transition-state theory on r²SCAN+rVV10 predicts that the reaction O-H* + Ru(chd)(CO)3 → O-Ru(CO)3(chd·H)* (Ru(chd)(CO)3 = tricarbonyl(1,3-cyclohexadiene)ruthenium) at a full inhibitor layer of acetic acid (bound by AcOH + OH* → C2H3O2* + H2O; 3.4 per nm²) on amorphous SiO2 with 4.1 OH per nm² (1.45 nm² cell, gas at 10 Pa) (remark: not checked against measurements; one patch of a glass that a learned potential made; the product can fall back, so it assumes a further step that takes 1 s; the slab has a lower form; with estimated vibrations) has a log10 of the net rate per site in s⁻¹, ignoring competing reactions (150 °C) of -31.7, a log10 of the net rate per site in s⁻¹, ignoring competing reactions (250 °C) of -28.5 and a log10 of the net rate per site in s⁻¹, ignoring competing reactions (350 °C) of -26.4.
transition-state theory on HSE06-D3(BJ)//r²SCAN+rVV10 gives the reaction Ru(chd)(CO)3 → RuC9H8O3(NH2)* (in which the surface's Si-N bond parts, with what it took from the surface in brackets; Ru(chd)(CO)3 = tricarbonyl(1,3-cyclohexadiene)ruthenium) at a full inhibitor layer of acetylacetone (enol) (bound by Hacac + NH2* → C5H7O2* + NH3; 3.4 per nm²) on a-Si<sub>3</sub>N<sub>4</sub> surface bearing 4.3 NH<sub>2</sub> groups and 4.3 NH groups per nm² (supercell area 1.16 nm², p<sub>gas</sub> = 10 Pa) (remark: not checked against measurements; from a constrained structure, not a true saddle; its edge-sharing tetrahedra may be unusually reactive; one patch of a glass that a learned potential made; the final products' energy is unknown; the slab has a lower form; with estimated vibrations) a log10 of the net rate per site in s⁻¹, ignoring competing reactions (150 °C) of -51.9, a log10 of the net rate per site in s⁻¹, ignoring competing reactions (250 °C) of -42.6 and a log10 of the net rate per site in s⁻¹, ignoring competing reactions (350 °C) of -36.2.